* single gas-phase pair of neutral O and Ni atoms, interaction energy as a fraction of the bare internuclear repulsion, lowest state identified: scalar-relativistic r2SCAN (remark: not checked against measurements) screening function (0.4 Å apart) 0.109, screening function (0.45 Å apart) 0.0851, screening function (0.5 Å apart) 0.0662, screening function (0.6 Å apart) 0.0410, screening function (0.7 Å apart) 0.0264, screening function (0.8 Å apart) 0.0172
* B20 AuBe, r2SCAN lattice parameters and atomic positions: r²SCAN ballistic conductance per area (across the (001) plane) 0.547 ×10¹⁵ S/m², ballistic conductance per area (across the (110) plane) 0.546 ×10¹⁵ S/m², ballistic conductance per area (across the (111) plane) 0.557 ×10¹⁵ S/m²
* underdense amorphous InGaZnO4 of density 4.75 g/cm³, H on metal at an O vacancy holding one H (charge +1): HSE06 on r2SCAN geometries (remark: such values missed their lab check, which had only other elements; a learned potential made the glass; some sites include a lasting rearrangement of the glass) size of the quadrupole coupling C_Q of ²H (mean over 23 sites) 0.059 MHz, size of the quadrupole coupling C_Q of ²H (lowest of 23 sites) 0.029 MHz, size of the quadrupole coupling C_Q of ²H (highest of 23 sites) 0.084 MHz, scatter (1σ) of the size of the quadrupole coupling C_Q of ²H (over 23 sites) 0.015 MHz, size of the quadrupole coupling C_Q of ²H (mean over the 7 sites where it's bonded to 1 In and 1 Ga) 0.067 MHz, size of the quadrupole coupling C_Q of ²H (mean over the 3 sites where it's bonded to 1 In and 1 Zn) 0.058 MHz
* CCHCHC dissociation into CHCHC and atomic C on the Al-terminated (001) surface of θ-CuAl2: harmonic transition-state theory on rev-vdW-DF2 (remark: this method missed its lab check on barriers) log10 of the forward rate constant in s⁻¹ (200 °C) 0.8, log10 of the forward rate constant in s⁻¹ (300 °C) 3.0, log10 of the forward rate constant in s⁻¹ (400 °C) 4.5, log10 of the backward rate constant in s⁻¹ (300 °C, per site at unit coverages) 4.6
* amorphous SiO2 with 4.1 OH per nm², band of the symmetric Si-O stretch of O bonded to C and Si (mixed with the skeletal bend at Si bonded to C and three O; Si-C stretch of CH2 bonded to C and Si; one mode per cell) at the reacting site after the step O-H* + Si(nPr)(OMe)3 → O-Si(nPr)(OMe)2* + MeOH, 1.5 nm² cell: r2SCAN+rVV10 (remark: one small patch, and a learned potential made the glass; the product may have lower forms) mean length of the stretching bonds 1.639 Å, Cartesian force constant between the bond's two atoms (along the bond) 23.8 eV/Å², share of the named motion in the band 25 %
* single gas-phase pair of neutral Ti and Cs atoms, unrestricted formalism, lowest electronic state obtained: scalar-relativistic r2SCAN net number of unpaired spins (0.8 Å apart) 1, net number of unpaired spins (0.9 Å apart) 1, net number of unpaired spins (1 Å apart) 3, net number of unpaired spins (1.1 Å apart) 3, net number of unpaired spins (1.2 Å apart) 5, net number of unpaired spins (1.3 Å apart) 5
* amorphous Ga-Zn oxide (Ga:Zn = 1:2), O atom (bonded to 2 Ga and 1 Zn at 1.81 to 2.05 Å), defect-free, quenched sample 1: HSE06 on r2SCAN geometries (remark: such values missed their lab check; a learned potential made the glass) quadrupole coupling C_Q of ¹⁷O 3.83 MHz
* Si2H6 adsorbed on Si-terminated NiSi2(111): detailed balance with unit sticking on r2SCAN+rVV10//rev-vdW-DF2 (remark: the same calculation in rev-vdW-DF2 missed its lab check on binding energies) log10 of the desorption rate constant in s⁻¹ (200 °C) 11.9, log10 of the desorption rate constant in s⁻¹ (300 °C) 12.4, log10 of the desorption rate constant in s⁻¹ (400 °C) 12.7
* a regular C-C bond with added H near the interface of SiO2 on the polar faces of 4H-SiC (model 4), 1.1 Å into the 4H-SiC from interface 1, the Si face, (0001), of 4H-SiC against SiO2: HISS (remark: one site in one model; the defect moves or rebonds away from this site; the passivant doesn't stay bonded at the defect; not checked against measurements) binding energy (positive if bound) relative to a free H atom (charge +1 before and after) 4.05 eV, binding energy (positive if bound) relative to a free H atom (Fermi level at the VBM of 4H-SiC) 2.83 eV
* monoclinic (P21/c) Hf0.5Zr0.5O2 with La on 6.25% of the cation sites and compensating vacancies on 1.56% of the O sites, clamped to the polar phase's (001) plane at +2% biaxial strain, in its own lowest orientation, one quasi-random Hf15Zr15La2O63 cell: r²SCAN (remark: not checked against measurements) shortest edge of the pseudocubic cell 5.177 Å, middle edge of the pseudocubic cell 5.179 Å, longest edge of the pseudocubic cell 5.404 Å
* gaseous TiF2(NH2), name: amidodifluorotitanium: r2SCAN-D4//ωB97X-D3(BJ) (remark: not checked against measurements; a ground state's spin is unsure) adiabatic electron affinity 0.41 eV, anion vertical detachment energy 0.89 eV
* MoF6 on (1×1)-H/Co(0001), H at fcc sites, coverage 1.19 × 10¹⁴ cm⁻², molecular state: r2SCAN+rVV10 deformation energy of the surface 0.02 eV, deformation energy of the adsorbate 0.09 eV, interaction energy of the deformed adsorbate and surface -0.74 eV, nonlocal dispersion term of the adsorption energy -0.27 eV
* RhO(hfac) on Rh(111), hfac: hexafluoroacetylacetonate: rev-vdW-DF2 (remark: this method missed its lab check) formation energy (against Rh(s), H2O(g), CH4(g), HF(g) and H2(g)) 9.75 eV
* self-trapped holes (a peroxide at charge +2) in amorphous In-Zn oxide (In:Zn = 1:3), on atoms within a few Å of an O site at the top of the valence band, originally bonded to Zn at 1.90 Å, Zn at 1.92 Å, Zn at 2.01 Å, Zn at 2.06 Å: HSE (remark: a learned potential made the glass; not checked against measurements, and a related check on crystals missed; one site in one model) transition level below conduction band (+2/0) 1.54 eV, transition level above valence band (+2/0) 0.60 eV
* gas-phase dissociation GeMe3(OPh)⁻ → GeMe3⁻ + OPh: ωB97M-V//ωB97X-D3(BJ) (remark: not checked against measurements; the ion is at best metastable) dissociation energy at 0 K 1.52 eV
* diffusion of the interstitial Al along the Σ3 (112)[1-10] symmetric tilt grain boundary in rock-salt TiN: r²SCAN (remark: not checked against measurements; a path might leave an antisite behind) migration barrier (along [11-1]) 5.58 eV, migration barrier in the easiest direction minus the bulk's 0.48 eV, migration barrier in the easiest direction minus the bulk's, plus the segregation energy -6.86 eV
* LuPd2Si (Pnma, No. 62), structure relaxed with r2SCAN, axes chosen so that a > b > c: r2SCAN + Boltzmann transport with a constant relaxation time (remark: this method missed its lab check on Hall coefficients for a constant mean free path; so anisotropic that a polycrystal's value can lie far from the mean) ordinary weak-field Hall coefficient at 295 K (negative if electron-like) (field along a) -10.1 ×10⁻¹⁰ m³/C, ordinary weak-field Hall coefficient at 295 K (negative if electron-like) (field along b) -4.45 ×10⁻¹⁰ m³/C, ordinary weak-field Hall coefficient at 295 K (negative if electron-like) (field along c) -4.84 ×10⁻¹⁰ m³/C, ordinary weak-field Hall coefficient at 295 K (negative if electron-like) (averaged over directions) -6.47 ×10⁻¹⁰ m³/C
* Cu2O(100) with 5.6 bridging OH/nm² (model of native copper oxide), bis(ethylcyclopentadienyl)ruthenium adsorbed on a full inhibitor layer of (dimethylamino)trimethylsilane (bound by SiMe3(NMe2) + H* → SiC3H9* + C2H7N; 2.8 per nm²), lateral cell area 1.43 nm², under 10 Pa of gas: transition-state theory on optB88-vdW//r2SCAN+rVV10 (remark: not checked against measurements; with estimated vibrations) log10 of the equilibrium fractional coverage by the intact molecule, ignoring reactions (250 °C) -6.4
* SiH⁺ formation via neutral loss of NH2 from SiH(NH2)⁺ in the gas phase: ωB97M-V//ωB97X-D3(BJ) (remark: not checked against measurements) dissociation energy at 0 K 3.83 eV
* (101) wall between head-to-tail 90° domains in the polar o-phase (Pca21) of ZrO2, a twin that exchanges a and c, by the operation (c,b,a): HSE06 on r2SCAN+rVV10 geometries (remark: not checked against measurements) wall energy 389.5 mJ/m², barrier for the whole wall to move one step (with oxygen staying in its cation tetrahedron) 118.1 mJ/m²
* Al3Cu2 (P-3m1, No. 164): rev-vdW-DF2 volume 15 Å³/atom
* F diffusion into the Al/Rh-terminated RhAl(110) surface, 1.3 F atoms/nm², from its most stable site on the surface to that 2.15 to 4.3 Å deep: BEEF-vdW + harmonic transition-state theory on rescaled rev-vdW-DF2 geometries and vibrations (remark: not checked against measurements; has an imaginary mode, so a lower structure may lie near) log10 of the rate constant in s⁻¹ (200 °C) -41.7, log10 of the rate constant in s⁻¹ (300 °C) -32.4, log10 of the rate constant in s⁻¹ (400 °C) -25.9
* Al (Fm-3m), step along [010] on the (100) surface, unreconstructed, one layer high, from the vicinal (301) surface with terraces 6.0 Å wide, for the Al atom with 8 neighbours within 3.41 Å: GGA-PBEsol outward displacement from the bulk site (normal to the vicinal surface) 0.00 Å, mean change in its bond lengths from the bulk -0.2 %
* S segregant at the O-terminated Mo(110)/SiO2(0001) coincidence interface (SiO2 as α-quartz), 1 solute per 1.19 nm², 17:6 surface unit cell match, twist angle 4.7°, SiO2 strain -0.9% and -4.3%: GGA-PBEsol (remark: not checked against measurements; an idealized interface, with no sites tried inside the SiO2; the partner has distorted) segregation energy from a substitutional site in bulk Mo (negative if bound) (most stable site) -2.20 eV
* SiCl3OC(CH3)(CHC(CH3)(O))(ads) → SiCl2OC(CH3)(CHC(CH3)(O))(ads) + Cl(ads) on CoSi(100) (Co/Si-terminated): harmonic transition-state theory on r2SCAN+rVV10//rev-vdW-DF2 (remark: the same calculation in rev-vdW-DF2 missed its lab check on barriers; the slab's lower magnetic state isn't used) log10 of the backward rate constant in s⁻¹ (300 °C, per site at unit coverages) -4.5, log10 of the reaction probability per collision from the gas (300 °C) 0.0
* bare W(110), reaction Mo(NtBu)2(NMe2)2 → Mo(NtBu)(NMe2)2* + NtBu* (Mo(NtBu)2(NMe2)2 = bis(tert-butylimido)bis(dimethylamido)molybdenum) at a full inhibitor layer of acetic acid (bound by AcOH → C2H3O2* + ½ H2; 7.4 per nm²), 1.48 nm² cell: optB88-vdW//r2SCAN+rVV10 (remark: not checked against measurements; a surface atom is drawn up, over an unknown barrier; from a constrained structure, not a true saddle) transition-state energy (relative to the separated reactants) 7.16 eV, activation barrier (from the adsorbed state) 8.06 eV, shift of the transition-state energy by the inhibitor (inhibited less uninhibited surface, each at its best site) 11.66 eV
* gas-phase ion-pair process e⁻ + ZnCl(NH2) → ZnCl⁺ + NH2⁻ + e⁻: PBE0-D3(BJ)//ωB97X-D3(BJ) (remark: not checked against measurements) thermochemical threshold energy at 0 K 11.79 eV
* Mo(CO)⁺ formation via neutral loss of NO from Mo(CO)(NO)⁺ in the gas phase: ωB97M-V//ωB97X-D3(BJ) (remark: not checked against measurements; unsure, as CCSD(T) disagrees; spin-contaminated) dissociation energy at 0 K 1.79 eV
* tetragonal (P42/nmc) HfO2 with Ce on 6.25% of the cation sites, with the dopants filling adjacent cation planes in turn, normal to the polar phase's c axis, stress-free, Hf30Ce2O64 cell: GGA-PBEsol (remark: not checked against measurements) mean optical permittivity 5.37
* amorphous HfO2 with 6.7 OH per nm², reaction [C4H9S]* + HfCp2Cl2 → Cl* + [C4H9S]Hf(C5H5)2Cl (HfCp2Cl2 = dichlorobis(cyclopentadienyl)hafnium) at a full inhibitor layer of butanethiol (bound by BuSH + OH* → C4H9S* + H2O; 3.3 per nm²), less one molecule per cell,, 1.19 nm² cell, gas at 10 Pa: transition-state theory on rev-vdW-DF2//r2SCAN+rVV10 (remark: not checked against measurements; from a constrained structure, not a true saddle; in the adsorbed product the ligand only bridges to the surface; one patch of a glass that a learned potential made; the constraint may raise the top; the products lie above the transition state; with estimated vibrations) log10 of the net rate per site in s⁻¹, ignoring competing reactions (150 °C) -4.5, log10 of the net rate per site in s⁻¹, ignoring competing reactions (250 °C) -3.7, log10 of the net rate per site in s⁻¹, ignoring competing reactions (350 °C) -3.2
* S-site Br in free-standing 2H-WS2 single layer: HSE (remark: such sites, shapes and spins missed their lab check) net spin moment (charge -1) 0.0 μB, distance from the Br atom to its nearest neighbour, W (charge -1) 2.71 Å, Bader charge of the Br atom (charge -1) -0.46 e
* single gas-phase pair of neutral He and Pb atoms, lowest state found, E(AB) − E(A) − E(B): scalar-relativistic Hartree-Fock (remark: not checked against measurements) interaction energy (0.1 Å apart) 9940.9 eV, interaction energy (0.125 Å apart) 6762.7 eV, interaction energy (0.15 Å apart) 4805.7 eV, interaction energy (0.2 Å apart) 2676.3 eV, interaction energy (0.25 Å apart) 1659.8 eV, interaction energy (0.3 Å apart) 1105.2 eV